DFT results

crystal	space group	method	result
Pt4Rh3	Immm	r²SCAN	colour parameter L* 91; a* value 0.00; CIELAB yellow-blue coordinate b* 3; metric chroma C*ab 3
Cl6SnV	P-31c	r2SCAN+U+rVV10	atomic volume 24.9 Å³ per atom